DFT results

At the DFT-r2SCAN level, Y$_{2}$O$_{3}$ (P2$_{1}$/m) shows a b-axis electron effective mass of 0.68 m_0, an electron effective mass in a direction tilted 6 degrees from the perpendicular to the ab plane of 1.0 m_0 and an electron m* at 6° relative to the a axis of 1.9 m_0.

According to DFT-r2SCAN, Au$_{8}$GaSb$_{2}$ (C2/m) has an Au 5d partial density of states at the Fermi level per eV per Au atom of 0.10, a Ga 4s partial density of states at the Fermi level per eV per Ga atom of 0.17, a Ga 4p partial density of states at the Fermi level per eV per Ga atom of 0.36, a Sb 5s partial density of states at the Fermi level per eV per Sb atom of 0.042 and a Sb 5p partial density of states at the Fermi level per eV per Sb atom of 0.65.

According to DFT-r2SCAN, CuAg3Zn4 (P4/mmm) has a modulus of rigidity of 29.6 GPa, a Young's modulus of 81.8 GPa, a ν of 0.38, a crystallographic density D$_{x}$ of 9.13 g cm⁻³, a bulk modulus (K) of 112 GPa and an A^U of 8.7.

According to DFT-r2SCAN, LaCu$_{2}$Al$_{2}$ (I4/mmm) has a density of electronic states at ε$_{F}$ of 0.57 per eV per atom.

According to DFT-r2SCAN, MgInGa$_{6}$ (P4/mmm) has an optical absorption per unit volume of a small spherical particle in water between 400 and 700 nm of 2.7 μm²/μm³ and an optical absorption per unit volume of a small spherical particle in water between 700 and 1350 nm of 0.72 μm²/μm³.

According to DFT-r2SCAN, Ba$_{6}$YCu$_{3}$O$_{11}$ (Cm) has a modulus of rigidity of 36.0 GPa, a Young's modulus of 94.4 GPa, a ν of 0.31, a crystallographic density D$_{x}$ of 5.99 g cm⁻³, a bulk modulus (K) of 79.7 GPa and an A^U of 0.80.

At the DFT-r2SCAN level, GaP (P4$_{2}$/mnm) shows a K$_{0}$ of 80 GPa. Measurements on GaP (F-43m) find a bulk modulus of 89.3 GPa.

According to r²SCAN+rVV10, C$_{10}$H$_{12}$N$_{2}$O$_{4}$Zn (P2/c) has a rate of change of the band gap with pressure of -59.2 meV/GPa, a computed band-gap deformation potential dE_g/d ln V of 1.07 eV, a computed derivative of the smallest direct gap with respect to ln V of 2.00 eV and a bulk modulus (K) of 18.2 GPa.

At the r²SCAN+U level, Na$_{2}$CaPuF$_{8}$ (I$\bar{4}$m2) shows a principal EFG component V$_{zz}$ at the Ca site of 0.52 ×10²¹ V/m², an asymmetry parameter of the electric field gradient at Ca of 0.51, a Ca quadrupolar coupling constant C$_{Q}$ (absolute value) of 0.514 MHz, a highest-frequency Ca NQR line of 0.107 MHz, a principal EFG component V$_{zz}$ at the F site of 4.60 ×10²¹ V/m² and an asymmetry parameter of the electric field gradient at F of 0.15.

At the r²SCAN shifted to the HSE06 gap level, MgCdS2 (P-4m2) shows a direct absorption onset at α = 1 μm⁻¹ of 3.18 eV, a computed offset of the absorption onset above the band gap of 0.03 eV, a direct absorption onset at α = 10 μm⁻¹ of 4.21 eV, a linear absorption coefficient (direct transitions, 589 nm) of 0.00 per μm and a photovoltaic efficiency limit of a 0.5 μm film from direct optical transitions of 2.8 %.

At the DFT-r2SCAN level, MgCu$_{7}$ (Fm$\bar{3}$m) shows a computed electronic band gap of 0.00 eV.

At the DFT-r2SCAN level, yttrium ruthenium fluoride (Y2RuF2) (No. 139) shows a ρλ along the worst axis of 328 ×10⁻¹⁶ Ω m².

According to DFT-r2SCAN, ThCr2Si2-type HoIr$_{2}$Si$_{2}$ has an imaginary part of the interband dielectric function at 3 eV of 12 and an imaginary part of the interband dielectric function at 5 eV of 8.8.

At the DFT-r2SCAN level, CaLaNi$_{2}$ (Amm2) shows a K$_{0}$ of 45 GPa.

At the r²SCAN+rVV10 level, C$_{17}$H$_{16}$Br$_{2}$N$_{2}$ (P2$_{1}$) shows an average QTAIM atomic volume of C of 9.7 Å³, an average QTAIM atomic volume of H of 6.5 Å³, an average QTAIM atomic volume of N of 10.8 Å³ and an average QTAIM atomic volume of Br of 35.7 Å³.

According to r²SCAN+rVV10, Ag$_{2}$BiSbTe$_{4}$ (P2/m) has an E$_{f}$ of -0.14 eV/atom.

At the r²SCAN+U+rVV10 level, KPbMnCl$_{6}$ (C2/c) shows a Mn 3d-band center vs. VBM (occupied states) of -3.78 eV, a 3p-projected electron count per Cl site in the occupied bands of 5.5 and a Cl 3p-band center vs. VBM (occupied states) of -1.91 eV.

According to DFT-r2SCAN, YMgSn (P-62m) has a magnetization M of 0.29 μB/atom.

At the DFT-r2SCAN level, SrNb4O11 (P6322) shows an electron effective mass in the ab plane of 9.6 m_0 and an electron mass parallel to the c-axis of 1.2 m_0.

At the r²SCAN+rVV10 level, SrGaAs (Pnma) shows a Ga quadrupolar coupling constant C$_{Q}$ (absolute value) of 26.8 MHz, a highest-frequency Ga NQR line of 13.8 MHz, a principal EFG component V$_{zz}$ at the As site of 19.3 ×10²¹ V/m², an asymmetry parameter of the electric field gradient at As of 0.33, an As quadrupolar coupling constant C$_{Q}$ (absolute value) of 145 MHz and a highest-frequency As NQR line of 74.0 MHz.

According to DFT-r2SCAN, Sr$_{4}$MgIn (P4/mmm) has a 5s-projected electron count per In site in the occupied bands of 1.7, a centroid of the occupied In 5s PDOS (E$_{F}$ = 0) of -5.08 eV, a 5p-projected electron count per In site in the occupied bands of 3.1 and a centroid of the occupied In 5p PDOS (E$_{F}$ = 0) of -1.10 eV.

At the DFT-r2SCAN level, Ba$_{3}$Au$_{2}$In$_{7}$ (R$\bar{3}$m) shows an average QTAIM atomic volume of Ba of 29.1 Å³, an average QTAIM atomic volume of Au of 27.0 Å³ and an average QTAIM atomic volume of In of 28.5 Å³.

At the DFT-r2SCAN level, Ni$_{14}$RhGe (Amm2) shows a magnetization M of 0.62 μB/atom.

According to DFT-r2SCAN, HfTiCoRh (F$\bar{4}$3m) has an average QTAIM atomic volume of Hf of 13.2 Å³, an average QTAIM atomic volume of Ti of 10.2 Å³, an average QTAIM atomic volume of Co of 16.4 Å³ and an average QTAIM atomic volume of Rh of 22.2 Å³.

According to DFT-HSE06, Bi$_{2}$CoSbO$_{8}$ (Cmmm) has a computed electronic band gap of 0.00 eV.

According to DFT-r2SCAN, ScZrGe$_{4}$ (Amm2) has a Sc 3d partial density of states at the Fermi level per eV per Sc atom of 0.44, a Zr 4d partial density of states at the Fermi level per eV per Zr atom of 0.42, a Ge 4s partial density of states at the Fermi level per eV per Ge atom of 0.019 and a Ge 4p partial density of states at the Fermi level per eV per Ge atom of 0.16.

At the DFT-r2SCAN level, Sr$_{6}$Ag$_{3}$N (P2$_{1}$/c) shows a 4d-projected electron count per Ag site in the occupied bands of 9.9, a centroid of the occupied Ag 4d PDOS (E$_{F}$ = 0) of -4.93 eV, a 2p-projected electron count per N site in the occupied bands of 4.9 and a centroid of the occupied N 2p PDOS (E$_{F}$ = 0) of -2.07 eV.

At the DFT-r2SCAN level, BaCaMnS3 (Pnma) shows a modulus of rigidity of 24.3 GPa, a Young's modulus of 62.8 GPa, a ν of 0.29, a crystallographic density D$_{x}$ of 3.72 g cm⁻³, a bulk modulus (K) of 49.9 GPa and an A^U of 0.48.

At the r²SCAN+rVV10 level, Rb$_{4}$DyHo$_{3}$Se$_{8}$ (R$\bar{3}$m) shows an atomic volume of 29.8 Å³/atom.

At the DFT-r2SCAN level, NaTbSiS$_{4}$ (P2$_{1}$/m) shows an E$_{f}$ of -1.56 eV/atom.

At the r²SCAN+rVV10 shifted to the HSE06 gap level, C14H18Cl4MoN2 (C2/m) shows a n (E ∥ b, λ = 589 nm) of 1.80, a n at 589 nm along the indicatrix axis 49° from the crystallographic c axis of 1.92 and a RI at 589 nm (vibration direction 41° from a) of 1.96.

According to DFT-r2SCAN, YHf$_{2}$Sn (Cmcm) has a μ_Y of 0.06 μ_B.